DFT results

zinc-blende gallium monophosphide, interstitial nickel atom (Ni_i)
functional: r2SCAN with HSE06 band edges
remark: a lower state may be missing
E_ZPL (electron capture, initial charge +1): 1.79 eV
E_rel (e⁻ capture at q = +1): 0.12 eV
average vibrational quantum for electron capture by a centre of charge +1: 31 meV
S (Huang–Rhys, lower bound) for e⁻ capture at q = +1: 3.8
classical barrier for nonradiative electron capture in the +1 charge state: 5.83 eV
luminescence band width at room temperature for capture of an electron by the defect with charge +1: 0.20 eV

amorphous In-Ga-Zn oxide (In:Ga:Zn = 2:1:1), O atom (neighbours Ga at 1.86 Å (which has 4 O), Ga at 1.87 Å (4 O), In at 2.12 Å (6 O)), defect-free, quenched sample 2, 1 eV broadening, energy scale calibrated to ZnO's measured peak
functional: r2SCAN with half a core hole
remark: such values missed their lab check; a learned potential made the glass
leading-edge position of the O K-edge XAS at σ_abs = 0.25 Mb: 532.45 eV
O K-edge XAS centroid (528–548 eV): 539.06 eV
O K-edge NEXAFS peak position (1st of 2): 537.8 eV
energy of the 2nd of 2 peaks in the O K-edge XANES: 544.1 eV

amorphous In-Ga-Zn oxide (In:Ga:Zn = 1:3:6), O atom (bonded to 1 Ga and 3 Zn at 1.88 to 2.25 Å), defect-free, quenched sample 2
functional: LAK on r2SCAN geometries
remark: such values missed their lab check; a learned potential made the glass; the sign means little, as η is near 1
¹⁷O C_Q: 2.75 MHz

V3GeC in Cmcm, geometry optimized at the r²SCAN level, axis convention a < c < b
functional: DFT-r2SCAN
Sharvin conductance per unit area through the (111) plane: 0.439 ×10¹⁵ S/m²

reaction Rh(CH2CHCHCH2)Cp(g) + 25/2 H2(g) → Rh(s) + 9 CH4(g)
functional: CCSD(T) with measured sublimation enthalpies
reaction enthalpy ΔH at T = 298 K: -9.66 eV

2H-tungsten(IV) sulfide, hydrogen–hydrogen complex (H_i–H_i), 2H polytype, at the measured lattice, charge 0, C2h symmetry, atom: one of the defect's two H, with 1 H as neighbours
functional: DFT-r2SCAN
largest principal self-force constant with all other atoms frozen: 32.6 eV/Å²
second-largest eigenvalue of the single-atom Hessian (all other atoms frozen): 1.33 eV/Å²
on-site force constant along the softest direction (all other atoms fixed): 0.80 eV/Å²
harmonic zero-point energy difference (H minus D): 59 meV

monoclinic hafnium(IV) oxide in P21/c, sulfur incorporated on the oxygen sublattice (S_O), O sublattice position coordinated by 3 Hf atoms, mean separation 2.08 Å, total spin magnetization 1 μB (charge state +3), 0 μB (charge state +2)
functional: DFT-r2SCAN
remark: it has rearranged away from the named sites; one charge is never the lowest (negative U); this method missed its lab check
(3+/2+) charge transition level above the VBM: 0.25 eV
(3+/2+) charge transition level below the CBM: 4.34 eV

amorphous InGaZnO_x (In/Ga/Zn molar ratio 1/3/2), O atom (of a hydroxyl; neighbours Zn at 2.03 Å (which has 5 O), In at 2.11 Å (6 O), Zn at 2.23 Å (6 O); H at 0.967 Å; 0.97 Å from the defect) at interstitial H (charge +1; as a hydroxyl; nearest metals Zn at 2.4 Å, In at 2.4 Å, Zn at 2.5 Å, Zn at 2.7 Å and Zn at 2.7 Å), smeared by 1 eV, energy axis anchored to the peak position measured for ZnO
functional: r2SCAN with half a core hole
remark: such values missed their lab check; a learned potential made the glass
leading-edge position of the O K-edge XAS at σ_abs = 0.25 Mb: 533.81 eV
O K-edge XAS centroid (528–548 eV): 540.08 eV
O K-edge NEXAFS peak position (1st of 3): 535.7 eV
energy of the 2nd of 3 peaks in the O K-edge XANES: 537.3 eV
E_peak (O K-edge absorption, peak 3 of 3): 540.8 eV

Li + Se system (two neutral atoms in free space), lowest electronic state found, relative to the separated-atom limit
functional: scalar-relativistic PBE0
remark: not checked against measurements
potential energy of interaction with the atoms 0.1 Å apart: 7175.9 eV
potential energy of interaction with the atoms 0.125 Å apart: 4988.3 eV
potential energy of interaction with the atoms 0.15 Å apart: 3616.4 eV
potential energy of interaction with the atoms 0.2 Å apart: 2060.3 eV
potential energy of interaction with the atoms 0.25 Å apart: 1278.4 eV
potential energy of interaction with the atoms 0.3 Å apart: 852.9 eV

amorphous InGaZnO4 surface at a coverage of 6.9 OH per nm², Ga atom (in CH3Ga; bonded to C, and to 3 O of the surface) of the adsorbed product of the step O-H* + O-GaMe2* → (O)2GaMe* + CH4 (earlier: GaMe3 binds at O-H and loses Me as CH4), areal coverage of 0.86 per square nanometer
functional: HSE06 ΔSCF on r2SCAN+rVV10 geometries
remark: its lab check passed, but had no case like this; one small patch, and a learned potential made the glass; the surface is metastable, as it has a lower form; its calibration, in a metal, may not carry over; the product may have lower forms
Ga 2p3/2 binding energy (referenced to the vacuum level of the adsorbate-free surface, calibrated to one measured line): 1122.16 eV

quartz (silicon(IV) oxide) in P3221, zirconium incorporated on the silicon sublattice (Zr_Si), charge 0, atom: O with 1 Si at 1.61 Å and 1 Zr at 1.94 Å, 1.9 Å from the defect
functional: r2SCAN ΔSCF
remark: such values missed their lab check
O 1s core-level binding energy shift from the defect-free crystal: -1.06 eV
initial-state contribution to the O 1s core-level shift relative to the perfect crystal: -0.40 eV
final-state relaxation contribution to the O 1s BE shift from the perfect-lattice value: -0.66 eV

amorphous Ga-Zn-O with Ga:Zn = 1:5, Ga atom (bonded to 4 O; 2.31 Å from the defect) at an O vacancy holding two H (charge +2; as one H on metal and a hydroxyl; the missing O was bonded to 2 Ga and 1 Zn; nearest metals Ga at 1.4 Å, Zn at 1.9 Å, Ga at 2.3 Å, Zn at 3.6 Å and Zn at 3.6 Å)
functional: HSE06 on r2SCAN geometries
remark: such values missed their lab check; a learned potential made the glass; includes a lasting rearrangement of the glass
⁷¹Ga NMR quadrupolar coupling parameter C_Q: 26.2 MHz

bare (0001)-oriented ruthenium surface, N atom (bonded to 2 C and Mo, and to Ru of the surface; one of 3 alike) of intact adsorbed Mo(NMe2)4, areal coverage of 0.99 per square nanometer
functional: r2SCAN+rVV10
N-C bond length (min): 1.46 angstrom
maximum bond distance r_max(N–C): 1.47 angstrom
bond distance R(N–Mo): 2.06 angstrom
interatomic distance of the N-Ru bond (adsorbate to substrate): 2.13 angstrom
z coordinate relative to the highest non-hydrogen atom of the slab without adsorbate: 2.3 angstrom

NH2- and NH-covered beta-phase Si3N4(0001) (6.0 and 6.0 per nm², respectively), Si atom (in F2Si; bonded to 2 F, and to N and Si of the surface) of reacted SiF2 (turned into F2H2NSi (with NH2 from the slab, on Si)), areal coverage of 0.67 per square nanometer
functional: PBEsol ΔSCF on r2SCAN+rVV10 geometries
remark: not checked against measurements; other products may be lower
Si 2p3/2 binding energy shift relative to Si bonded to 2 F in gas-phase SiF2: -4.36 eV

B + Y system (two neutral atoms in free space), lowest state found, impact parameter b = 0, vs. Ecm
functional: scalar-relativistic Hartree-Fock
remark: not checked against measurements
turning-point distance for a collision energy of 1 eV: 1.753 angstrom
turning-point distance for a collision energy of 3 eV: 1.624 angstrom
turning-point distance for a collision energy of 10 eV: 1.327 angstrom
turning-point distance for a collision energy of 30 eV: 1.065 angstrom
turning-point distance for a collision energy of 100 eV: 0.810 angstrom
turning-point distance for a collision energy of 300 eV: 0.578 angstrom

amorphous TiO2, reaction Ti-O + HF → Ti-F + H-O of one molecule with one Ti-O bond, at one 1.78 Å bond picked for a low transition state, with the attacked Ti bonded to 5 O, and the leaving O to 2 Ti at an angle of 131° to the bond
functional: r2SCAN on r2SCAN+rVV10 geometries
remark: not checked against measurements; a learned potential made the glass; other bonds change too; the search is unsure in glasses with a metal; the energy may include a settling of the glass
energy of the unreacted molecule adjacent to the bond vs. the isolated molecule and guest-free glass: -0.13 eV

the gas-phase dissociation Fe(dmbd) → Fe + dmbd, dmbd: 2,3-dimethylbutadiene
functional: r2SCAN-D4//ωB97X-D3(BJ)
remark: not checked against measurements
BDE(0 K): 1.55 eV

a free-standing (101) film of 5 cation layers cut from tetragonal (P42/nmc) ZrO2, indexed on a 3.6 × 3.6 × 5.2 Å cell, with 5 H2O taken up on each face per 45 Å² cell
functional: r2SCAN+rVV10
remark: not checked against measurements; some molecules are loosely bound and turn easily; sensitive to the arrangement of H
mean M–(μ_3-O) bond distance on the face with the lower vacuum energy level: 2.09 angstrom
average Bader charge QB of oxygen with 3 neighbouring cations at the face where the vacuum level is lower: -1.29 e
mean M–(μ_4-O) bond distance on the face with the lower vacuum energy level: 2.25 angstrom
average Bader charge QB of oxygen with 4 neighbouring cations at the face where the vacuum level is lower: -1.33 e
mean bond distance of OH attached to 1 cation on the side with the lower vacuum level: 2.13 angstrom
⟨q_Bader⟩ for OH coordinated by 1 cation on the lower-E_vac surface: -0.70 e

bare RuAl(110), surface Ru atom (bonded to 6 Al and 4 Ru, and to Si and I of the adsorbate; 0.3 Å above the adsorbate-free surface's top heavy atom) beside reacted SiI4 (split into ISi (on Ru) and 3 × I (on Ru)), coverage 1.00 per nm²
functional: r2SCAN ΔSCF on r2SCAN+rVV10 geometries
remark: its lab check passed, but had no case like this; other products may be lower
ΔEB(Ru 3d5/2) relative to the substrate line: 0.42 eV
Ru 3d5/2 BE shift from the substrate line (initial-state part only): 0.38 eV
core-hole screening contribution to the Ru 3d5/2 BE shift relative to the substrate signal: 0.04 eV

exchange reaction CoCl2(g) + AlH3(g) → CoHCl(g) + AlH2Cl(g)
functional: collision-limit rate theory on CCSD(T)//ωB97X-D3(BJ)
remark: not checked against measurements; no saddle was found, and the real rate may be far lower; the pair may be trapped as a complex
log10 rate constant (upper bound, cm3 molecule-1 s-1, 100 °C, high-P limit): -9.4
log10 rate constant (upper bound, cm3 molecule-1 s-1, 200 °C, high-P limit): -9.3
log10 rate constant (upper bound, cm3 molecule-1 s-1, 300 °C, high-P limit): -9.3
log10 rate constant (upper bound, cm3 molecule-1 s-1, 400 °C, high-P limit): -9.2

orthorhombic Hf0.5Zr0.5O2 capacitor with TiN(111) electrodes, mean line of the regular Ti atoms inside the electrode in a stack
functional: PBEsol ΔSCF on r2SCAN geometries
remark: one small model of the interface
BE(Ti 2p3/2) from the Fermi level after calibration against a single measured line: 455.56 eV

molybdenum in Im-3m, Co impurity on the (110) surface, unreconstructed vicinal (5 4 -1) surface, steps along [1-11], terrace width 11.5 Å, one Co atom per 8.1 Å of step length
functional: RPBE on rescaled PBEsol geometries
remark: not checked against measurements; a single point with large forces left, so relaxing it would change the energy
step binding energy (most stable step site vs. most stable terrace site, positive if the step is favored): 0.26 eV
ΔE_step per unit step length (Co, terrace → step): -32 meV/Å
base-10 logarithm of the occupation of the most favourable step site relative to the most favourable terrace site (dilute Boltzmann approximation, 25 °C): 4.5
base-10 logarithm of the occupation of the most favourable step site relative to the most favourable terrace site (dilute Boltzmann approximation, 200 °C): 2.8
base-10 logarithm of the occupation of the most favourable step site relative to the most favourable terrace site (dilute Boltzmann approximation, 400 °C): 2.0

isolated Cu adatom on Cu(100) with in-surface Ir at a concentration of 1/4 ML
functional: RPBE
remark: not checked against measurements; the adatom is partly embedded, or the surface buckles under it; the added element's arrangement is assumed
activation energy for adatom hopping along the easiest direction: 0.357 eV

bare (110)-oriented tungsten surface, ordered monolayer of the sulfonic acid C6H6O3S (R-SO3H → RSO3* + ½ H2, R = phenyl), grafting density 4.04 molecules/nm², 2 per simulation cell
functional: BEEF-vdW on rev-vdW-DF2 geometries
remark: not checked against measurements
average reaction energy per adsorbate (uncoated surface and gas as reference, negative = favourable): -2.37 eV
substrate workfunction (WF) before SAM deposition: 5.07 eV